First-principles data

orthorhombic SnTi3O8 in Immm; r2SCAN+D3(BJ) (remark: doubtful: the cell and its end members may not have kept one structure); energy of mixing from SnO2 and TiO2 in the P42/mnm structure 27.24 meV/atom
tetragonal Rh2BaGeAs in I4mm; MACE-MPA-0 (machine-learned potential); formation energy -0.82 eV per atom
BeZn4SeTe4 in Imm2, -0.75% biaxial strain in the (001) plane; GGA-PBEsol; energy relative to the unstrained cell 0.682 meV/atom; mean in-plane stress, positive in tension -0.577 GPa
Y2AgC in R-3m; AM05; formation energy -0.24 eV per atom
monoclinic Zn2MgSTeSe in C2; RS-DDH; calculated band gap 2.62 eV
VZr2Se2S4 in C2/m; HSE06+D3(BJ) (remark: doubtful: the cell isn't fully relaxed); volume 20.8 Å³ per atom
cubic ordered Cs0.75Rb0.25Au in Pm-3m; PBEsol+D3; mean electron effective mass 0.24 electron masses
SrMg3Cu2 in P6/mmm, on the lattice of SrMg3Ag2; r²SCAN; mean distance to the nearest neighbour 2.981 Å; mean distance from the Cu site to its 6 nearest neighbours 2.879 Å
monoclinic Ti3Ba2O8 in C2/m; r²SCAN (remark: doubtful); mean electron effective mass 2.45 electron masses
cubic Al2PdAg in Fm-3m; LDA; density of states within about 0.2 eV of the Fermi level 0.199 states/eV per atom
hexagonal SnPt5 in P-62m; GGA-PBEsol; formation energy -0.20 eV per atom
monoclinic ordered Al0.5Sc0.5N in C2/m; GGA-PBEsol; calculated band gap 0.67 eV